{"formula": "trigonal Mg3Cd2Zn3O8", "sg": "P3m1", "case": "neutral antisite Zn on the Mg sublattice (Zn_Mg) (site 3 of 3), 48 atoms per supercell, pure elements as reference", "xc": "PBEsol", "ΔE_f [eV]": 2.35}
{"formula": "monoclinic Hf2Ta3Si4", "sg": "P2_1/c", "case": "neutral vacant Si site (Va_Si) (next to 3 Hf, 1 Si and 5 Ta), 36 atoms per supercell, pure elements as reference", "xc": "GAM", "remark": "doubtful: it includes the strain energy of another functional's geometry", "ΔE_f [eV]": 4.35}